Computed values

1. Sc₂TiN (No. 71), at the lattice parameters of Sc₂ZrN: DFT (r2SCAN) λep 0.348, average distance an electron travels between collisions at 300 K 3.410 nm
2. IrRh (Pmmn): DFT (PBEsol) λep 0.381, average distance an electron travels between collisions at 300 K 7.754 nm
3. PtNiCuAl3 (P3m1), -2.4% uniaxial strain along [1-100]: DFT (r2SCAN) λep 0.346, average distance an electron travels between collisions at 300 K 15.49 nm
4. Mg₃Al (No. 221): DFT (PBEsol) λep 0.350, average distance an electron travels between collisions at 300 K 17.03 nm
5. La₂ZnSi (No. 38), at the lattice parameters of La₂AlSi: DFT (r2SCAN) (remark: doubtful) λep 0.564, average distance an electron travels between collisions at 300 K 2.706 nm
6. Y₂PdNiAl₄ (No. 38): DFT (r2SCAN) λep 0.284, average distance an electron travels between collisions at 300 K 8.315 nm
7. Mg₂Cu₆B (No. 225): DFT (r2SCAN) λep 0.871, average distance an electron travels between collisions at 300 K 4.711 nm
8. VMoSi (No. 46), at the lattice parameters of TiMoSi: DFT (PBEsol) λep 0.722, average distance an electron travels between collisions at 300 K 1.951 nm
9. TaMoPtNi (No. 47): DFT (r2SCAN) λep 0.368, average distance an electron travels between collisions at 300 K 7.244 nm
10. ordered PdGe₀.₅Si₀.₅ (No. 26), at the lattice parameters of Ni₂GeSi: DFT (r2SCAN) λep 0.245, average distance an electron travels between collisions at 300 K 16.50 nm
11. Cu₃Ni (No. 25): DFT (r2SCAN) λep 0.119, average distance an electron travels between collisions at 300 K 24.00 nm
12. TiMo₃B₄ (No. 25), at the lattice parameters of TiNb₃B₄: DFT (PBEsol) λep 0.469, average distance an electron travels between collisions at 300 K 5.135 nm
13. ZrNbV2N4 (Pmm2): DFT (r2SCAN) λep 0.515, average distance an electron travels between collisions at 300 K 3.237 nm
14. ScRuGa (No. 63): DFT (r2SCAN) (remark: doubtful) λep 0.426, average distance an electron travels between collisions at 300 K 14.71 nm
15. ordered TaAs₀.₅P₀.₅ (No. 44): DFT (PBEsol) (remark: doubtful) λep 0.047, average distance an electron travels between collisions at 300 K 46.87 nm
16. Cu2Ag (Cmcm), on the lattice of Cu2In: DFT (PBEsol) λep 0.240, average distance an electron travels between collisions at 300 K 19.76 nm
17. HfMoN₂ (No. 51): DFT (r2SCAN) λep 0.286, average distance an electron travels between collisions at 300 K 8.510 nm
18. Pt₂IrAg (No. 47): DFT (r2SCAN) λep 0.488, average distance an electron travels between collisions at 300 K 4.749 nm
19. ScHfMo₄ (No. 216): DFT (r2SCAN) λep 0.389, average distance an electron travels between collisions at 300 K 6.226 nm
20. V2NbC2 (C2/c): DFT (r2SCAN) λep 0.373, average distance an electron travels between collisions at 300 K 5.221 nm
21. SrAg (Pm-3m): DFT (PBEsol) λep 0.376, average distance an electron travels between collisions at 300 K 8.560 nm
22. Y₂Ir₂Cd (No. 71): DFT (r2SCAN) λep 0.883, average distance an electron travels between collisions at 300 K 6.775 nm
23. V₃Au (No. 65): DFT (PBEsol) λep 0.854, average distance an electron travels between collisions at 300 K 2.731 nm
24. Zr₃Ga (No. 221), at the lattice parameters of Zr₃Sn: DFT (r2SCAN) (remark: doubtful: two programs disagree under PBEsol) λep 0.524